Y$_3$ZnGa$_3$Ge$_2$ (P$\bar{6}$2m) by r²SCAN => density of states at the Fermi level 0.31 per eV per atom
GdRu$_2$Si$_2$ (I4/mmm) by r²SCAN => density of states at the Fermi level 0.46 per eV per atom
Ni$_6$GaTe$_2$ (I4mm) by r²SCAN => density of states at the Fermi level 0.52 per eV per atom
CaAu$_2$Zn$_6$ (P4/mmm) by r²SCAN => density of states at the Fermi level 0.29 per eV per atom
BaAg$_4$Sb$_2$ (P4$_2$/mnm) by r²SCAN => density of states at the Fermi level 0.22 per eV per atom
LaSnOTe$_2$ (P4/nmm) by r2SCAN+rVV10 => density of states at the Fermi level 0.19 per eV per atom
NiIr$_2$Zn$_4$ (I4/mmm) by r²SCAN => density of states at the Fermi level 0.17 per eV per atom
La$_2$NiPd$_3$Sb$_4$ (P$\bar{4}$m2) by r²SCAN => density of states at the Fermi level 0.40 per eV per atom
CaAu$_2$Zn$_5$ (Immm) by r²SCAN => density of states at the Fermi level 0.36 per eV per atom
Cu$_{12}$GaGe$_3$ (P4/mmm) by r²SCAN => density of states at the Fermi level 0.27 per eV per atom
Sc$_4$Bi$_2$PSe (P2/m) by r²SCAN => density of states at the Fermi level 0.39 per eV per atom
Ca$_3$ScNi$_8$ (R3m) by r²SCAN => density of states at the Fermi level 0.94 per eV per atom
Y$_5$Sn$_2$Sb$_2$ (Cmce) by r2SCAN+rVV10 => density of states at the Fermi level 0.58 per eV per atom
Sr$_2$In$_4$Ga$_3$Al (P$\bar{4}$m2) by r²SCAN => density of states at the Fermi level 0.19 per eV per atom
Ta$_4$W$_2$Ga$_3$C$_3$ (C2/c) by r²SCAN => density of states at the Fermi level 0.36 per eV per atom
Y$_2$Ir$_4$SnGe$_3$ (P$\bar{4}$m2) by r²SCAN => density of states at the Fermi level 0.45 per eV per atom
La$_3$Pt$_2$Zn$_4$ (C2/m) by r²SCAN => density of states at the Fermi level 0.64 per eV per atom
Gd3Ni2Hg2 (Cmmm) by r²SCAN => density of states at the Fermi level 0.62 per eV per atom
TiF (titanium monofluoride) (P3m1) by r2SCAN+U+rVV10 => density of states at the Fermi level 0.14 per eV per atom
BaMg$_4$Si$_3$ (P4/mmm) by r²SCAN => density of states at the Fermi level 0.11 per eV per atom
ZrFe4B (P6/mmm) by r²SCAN => density of states at the Fermi level 0.53 per eV per atom
RuIr$_5$ (Cmmm) by r²SCAN => density of states at the Fermi level 0.76 per eV per atom
Sc$_3$Rh$_3$Ge$_2$Si (P$\bar{6}$2m) by r²SCAN => density of states at the Fermi level 0.33 per eV per atom
Mg4RhCu (P4/mmm) by r²SCAN => density of states at the Fermi level 0.27 per eV per atom